First-principles data

Q: What does DFT-PBEsol give for the band of the C-C stretch of CH3 bonded to C (mixed with the N-C stretch of CH3 bonded to N; the higher in wavenumber of 2 such; 2 modes per cell) at the reacting site after the step N-H* + Hf(NEtMe)4 → N-Hf(NEtMe)3* + HNEtMe on (101) surface of α-cristobalite SiO2 with 4.9 NH2 groups per nm² (in-plane cell area of 1.6 nm²) (remark: one of several forms of this termination; the product may have lower forms)?
A: The mean length of the bonds involved in the stretch is 1.519 Å.

Q: What does r2SCAN+rVV10 give for the band of the antisymmetric Si-N stretch of NH2 bonded to two Si (one mode per cell) at the reacting site after the step N-MoCl4* + NH3 → N-MoCl3(NH2)* + HCl (earlier: MoCl5 binds at N-H and loses Cl as HCl; one surface proton had also moved) on β-Si3N4(0001) with 6.0 NH2 and 6.0 NH per nm² (1.5 nm² cell) (remark: the product may have lower forms)?
A: The mean length of the bonds involved in the stretch is 1.823 Å and the Cartesian IFC between the bonded atoms in the bond direction is 9.9 eV/Å².

Q: What does r2SCAN+rVV10 give for the band of the Si-Cl stretch of Cl bonded to Si (one mode per cell) at the reacting site before the step Cl* + H* → HCl(g) (with one atom from each of two neighbouring top atoms that aren't dimerised (SiH-Cl and SiH-H); each site atom also has an outer H) on Si (001) (2×1 phase, H-capped elsewhere) (in-plane cell area of 2.4 nm²)?
A: The mean length of the bonds involved in the stretch is 2.072 Å and the Cartesian IFC between the bonded atoms in the bond direction is 13.7 eV/Å².